{"formula": "tungsten diffusion along the Σ9 (114)[1-10] symmetric tilt grain boundary in bcc Mo", "xc": "DFT-PBEsol", "remark": "the same calculation in r2SCAN missed its lab check", "energy of substitutional W above the most favourable W configuration there [eV]": 0.00, "energy of the W–vacancy complex on Mo sites above the most stable W configuration there [eV]": 1.63, "energy of the W interstitial/interstitialcy relative to the lowest-energy W configuration there [eV]": 1.56}
{"formula": "W grain-boundary diffusion in fcc Ir along the Σ5 (210)[001] symmetric tilt boundary", "xc": "DFT (r2SCAN)", "remark": "this method missed its lab check", "energy of substitutional W above the most favourable W configuration there [eV]": 0.00, "energy of the W–vacancy complex on Ir sites above the most stable W configuration there [eV]": 1.30, "energy of the W interstitial/interstitialcy relative to the lowest-energy W configuration there [eV]": 1.90}